bixbyite In2O3 (Ia-3), As on In's site, S6-symmetric In site, charge +2, no free-carrier scattering, 1e20 defects/cm³ by r2SCAN + T-matrix and Boltzmann transport (remark: this method missed its lab check on dopants that give free carriers; the defect's scattering is probably a little low) → loss of lattice thermal conductivity (LTC) at 300 K 8.0 %, 1/κ_defective − 1/κ_pristine at 300 K 6.4 m K/kW
BN (F-43m, No. 216), S-on-N substitution, N_defect = 1e20 cm^-3, charge state +1, free-carrier scattering omitted by r2SCAN + T-matrix and Boltzmann transport (remark: this method missed its lab check on dopants that give free carriers; the defect's scattering is probably a little low) → loss of lattice thermal conductivity (LTC) at 300 K 37 %, 1/κ_defective − 1/κ_pristine at 300 K 0.71 m K/kW
4H-SiC, Zn-on-Si substitution, 4H polytype, Si(h) site, q = -2, no phonon-carrier scattering, defect concentration 1×10²⁰ cm⁻³, directionally averaged by HSE06 (partly with r2SCAN force constants) + T-matrix and Boltzmann transport (remark: the same calculation in r2SCAN missed its lab check on dopants that give free carriers; the defect's scattering is probably a little low; from a small supercell, whose images affect the defect strongly) → loss of lattice thermal conductivity (LTC) at 300 K 55 %, 1/κ_defective − 1/κ_pristine at 300 K 2.6 m K/kW
ZnInGaO₄ (R3m, No. 160), Fe-on-In substitution, ordered cell, q = +2, 3 unpaired spins, no phonon-electron scattering, n_def = 1e20 cm⁻³, isotropic average by r2SCAN + T-matrix and Boltzmann transport (remark: this method missed its lab check on dopants that give free carriers; the defect's scattering is probably a little low; leaves out scattering by the defect's spin or reorientation; the change in the bonds probably reaches beyond the atoms calculated; the real, disordered material conducts heat much less well; probably a little high, from the phonon mesh) → loss of lattice thermal conductivity (LTC) at 300 K 19 %, 1/κ_defective − 1/κ_pristine at 300 K 9.6 m K/kW
AlN, Se-on-N substitution, charge state -1, free-carrier scattering neglected, defect concentration 1 × 10²⁰ cm⁻³, directionally averaged by PBEsol (partly with r2SCAN force constants) + T-matrix and Boltzmann transport (remark: the same calculation in r2SCAN missed its lab check on dopants that give free carriers; the defect's scattering is probably a little low) → loss of lattice thermal conductivity (LTC) at 300 K 67 %, 1/κ_defective − 1/κ_pristine at 300 K 6.5 m K/kW
bromellite (BeO), Mg-on-Be substitution, isotropic average, with 1e20 neutral defects per cm³ by PBEsol (partly with r2SCAN force constants) + T-matrix and Boltzmann transport (remark: the same calculation in r2SCAN missed its lab check) → loss of lattice thermal conductivity (LTC) at 300 K 44 %, 1/κ_defective − 1/κ_pristine at 300 K 2.1 m K/kW
GaAs, Fe at an interstitial site, 1 × 10^20 defects per cm^3, each with charge +1 and 3 unpaired electrons, no phonon scattering by free carriers by PBEsol (partly with r2SCAN force constants) + T-matrix and Boltzmann transport (remark: the same calculation in r2SCAN missed its lab check on dopants that give free carriers; the defect's scattering is probably a little low; leaves out scattering by the defect's spin or reorientation; rough, as an atom is too loosely held to be harmonic; sensitive to a small gap between the defect's levels) → loss of lattice thermal conductivity (LTC) at 300 K 51 %, 1/κ_defective − 1/κ_pristine at 300 K 29 m K/kW
diamond cubic Si (Fd-3m), Nb on Si's site, charge -1, 2 unpaired electrons, no free-carrier scattering, 1e20 defects/cm³ by PBEsol (partly with r2SCAN force constants) + T-matrix and Boltzmann transport (remark: the same calculation in r2SCAN missed its lab check on dopants that give free carriers; leaves out scattering by the defect's spin or reorientation; from a small supercell, whose images affect the defect strongly) → loss of lattice thermal conductivity (LTC) at 300 K 58 %, 1/κ_defective − 1/κ_pristine at 300 K 10 m K/kW
zinc-blende GeSi, Ta-on-Ge substitution, ordered approximant, q = -1 defect with 2 unpaired e⁻, 1E20 defects/cc, free-carrier scattering not included by PBEsol (partly with r2SCAN force constants) + T-matrix and Boltzmann transport (remark: the same calculation in r2SCAN missed its lab check on dopants that give free carriers; leaves out scattering by the defect's spin or reorientation; from a small supercell, whose images affect the defect strongly; the real, disordered material conducts heat much less well) → loss of lattice thermal conductivity (LTC) at 300 K 68 %, 1/κ_defective − 1/κ_pristine at 300 K 20 m K/kW